DFT results

Hg3Zn7Si10As20 [C2, #5] by r²SCAN → crystallographic density Dx 5.31 g cm⁻³, energy relative to competing phases 19 meV atom⁻¹, E_coh per atom 3.10 eV atom⁻¹
OsSi2P4 [P21, #4] by DD-r2SCANH with spin-orbit coupling → difference between the lowest direct and fundamental band gaps (E_dir − Eg) in DD-r2SCANH 0.15 eV
GaAs [P42/mnm] by r²SCAN → crystallographic density Dx 5.00 g cm⁻³, energy relative to competing phases 85 meV atom⁻¹, E_coh per atom 3.22 eV atom⁻¹; vs observed: GaAs (F-43m): cohesive energy 3.26 eV per atom (bulk 3D crystal); GaAs (cubic, F-43m): density 5.32 g/cm³ (298 K)
CsIr4Ge3 [P4/mmm, #123] by r2SCAN+rVV10 → total magnetic moment per atom 0.00 μ_B/atom
Ti2Au2C [P-3m1, #164] by r²SCAN → crystallographic density Dx 11.32 g cm⁻³, E_coh per atom 5.39 eV atom⁻¹, total DOS at the Fermi energy 0.44 per eV per atom
Ca3MgRu2Si2 [P4/nmm, #129] by r2SCAN+rVV10 → total magnetic moment per atom 0.00 μ_B/atom
Sr6Rh [Pnma, #62], (010) surface plane by RPBE (remark: on (010), next to Sr) → activation barrier Ea for N2(ads) dissociation calculated with the RPBE functional 1.35 eV, RPBE activation energy for N2 dissociation from the gas phase 0.60 eV, dissociative chemisorption energy of N2 with fragments on neighbouring sites at the RPBE level -0.27 eV, RPBE transition-state energy for N2 dissociation 0.60 eV
KSc6Zr2N9 [P63/mmc, #194], (0001) surface plane by r²SCAN → surface energy γ 0.84 J/m^2
α-PbO2-type SnO2 [Pbcn], N on O's site by the study of a defect (r2SCAN+rVV10, against HSE06's band edges) → defect formation energy for a midgap Fermi level, minimized over the allowed atomic chemical potentials 2.58 eV
MgTiVO4 [P4122] by r²SCAN → B0 173 GPa
dicalcium ruthenate [Pbca, #61] by HSE → theoretical minimum vertical gap between the valence and conduction bands 2.08 eV, theoretical Eg (with SOC) 1.98 eV
Sc6Ni5 [Immm, #71], (011) surface plane, spin-unpolarized by r²SCAN → surface energy γ 1.47 J/m^2
NaLaCuH5 [Ama2, #40] by r2SCAN+rVV10 → ΔEf -0.39 eV atom⁻¹
Fe2Ga [I4/mmm, #139] by r²SCAN → cell volume per atom 12.4 Å3/atom
rutile hafnium dioxide [P42/mnm, #136] by r²SCAN → crystallographic density Dx 9.30 g cm⁻³, E_coh per atom 7.81 eV atom⁻¹; vs observed: HfO2 (phase not stated): density 10.01 g/cm³, cohesive energy 7.815 eV per atom (heats of formation)
MgSc2Si2O8 [P21/c, #14] by r²SCAN → shear modulus G 65 GPa, Young's modulus of elasticity 165 GPa
ZnBeS2 [I-42d, #122] by r2SCAN+rVV10 → total magnetic moment per atom 0.00 μ_B/atom
CsNi25Sn5Te10 [P4/m, #83] by r2SCAN+rVV10 → shear modulus G 17 GPa, Young's modulus of elasticity 40 GPa
Ni3Cu2Al5 [P4/mmm, #123], (110) surface plane, slab: large by RPBE → hydrogen adsorption energy calculated with the RPBE functional -0.21 eV, ΔE_ads(CH3) at the RPBE level 1.04 eV, relative adsorption energy Ead(H) − Ead(CH3) at the RPBE level -1.25 eV
Li2CuGa4 [P4/mmm, #123] by r²SCAN → total magnetic moment per atom 0.00 μ_B/atom
Na2GeMoO6 [P-31c] by r²SCAN → cell volume per atom 11.9 Å3/atom
NaSrHO [P4/nmm, #129] by r²SCAN → total magnetic moment per atom 0.00 μ_B/atom
YTc4Ge2 [P42/mnm, #136] by r²SCAN → total magnetic moment per atom 0.00 μ_B/atom
La3NTe [Pnma, #62] by r2SCAN+rVV10 → shear modulus G 34 GPa, Young's modulus of elasticity 86 GPa
Mn5Al2B2 [Cmce, #64] by r²SCAN → largest atom-resolved magnetic moment 2.66 μB, magnetization 0.00 T, magnitude of the spin polarization at the Fermi level 0.00 %, energy of the lowest non-ferromagnetic order relative to the ferromagnetic state -55 meV per magnetic atom
GeSi8 [I41/amd], neutral Si vacancy by r²SCAN → change in net magnetic moment per vacancy 0.00 μB
chalcopyrite copper gallium telluride [I-42d, #122], (111) surface plane by r2SCAN+rVV10 (remark: may be polar) → surface energy γ 0.61 J/m^2
calcium tetrafluoroborate [P21/c, #14] by HSE → theoretical bandgap 10.75 eV
MgCd2BeTe4 [I-4, #82], (001) surface plane by GGA-PBEsol → surface energy γ 0.43 J/m^2
Zr6Pb2C5 [P-3m1, #164] by r²SCAN → Wulff-averaged surface energy 0.55 J/m^2, relative area of the most exposed facet family in the Wulff construction 77 %, equilibrium morphology flatness 6.43, crystal elongation from the Wulff construction 1, equilibrium morphology sphericity 0.53, ΔEf (5 nm particle) -0.708 eV atom⁻¹
Fe3Ni4Al [I4/mmm, #139] by r²SCAN → ΔEf -0.20 eV atom⁻¹
Ag2CO3 [P21/m] by HSE → theoretical minimum vertical gap between the valence and conduction bands 2.65 eV